{"formula": "non-crystalline InGaZnO₄ formed by cooling at 3 kelvin per picosecond", "case": "O atom (bonded to 3 In and 1 Ga at 1.98 to 2.34 Å), defect-free quenched configuration #5", "xc": "LAK on r2SCAN geometries", "remark": "such values missed their lab check; a learned potential made the glass", "¹⁷O NMR quadrupolar coupling parameter C_Q [MHz]": -2.61}